LaRhBi2 (I4/mmm) by r2SCAN+rVV10 => worst-axis resistivity scaling figure of merit ρ0 × λ 37.1 ×10⁻¹⁶ Ω m², degree of transport spin polarisation 18 %
Ta6NbW5 (Immm) by r2SCAN => worst-axis resistivity scaling figure of merit ρ0 × λ 8.01 ×10⁻¹⁶ Ω m²
VNi6Pt5 (Immm) by r2SCAN => worst-axis resistivity scaling figure of merit ρ0 × λ 10.9 ×10⁻¹⁶ Ω m², degree of transport spin polarisation 4 %
Nd2MgGe2 (P4/mbm) by r2SCAN => worst-axis resistivity scaling figure of merit ρ0 × λ 43.2 ×10⁻¹⁶ Ω m²
MgFeIr4Ga2 (P4/mmm) by r2SCAN => worst-axis resistivity scaling figure of merit ρ0 × λ 26.1 ×10⁻¹⁶ Ω m², degree of transport spin polarisation 51 %
Mn2RhTe6 (P-31m) by r2SCAN+rVV10 => worst-axis resistivity scaling figure of merit ρ0 × λ 47.8 ×10⁻¹⁶ Ω m²
CaEuAu2Ge2 (Imm2) by r2SCAN => worst-axis resistivity scaling figure of merit ρ0 × λ 40.6 ×10⁻¹⁶ Ω m², degree of transport spin polarisation 11 %
Ni8PtAs2 (Cm) by r2SCAN => worst-axis resistivity scaling figure of merit ρ0 × λ 24.4 ×10⁻¹⁶ Ω m²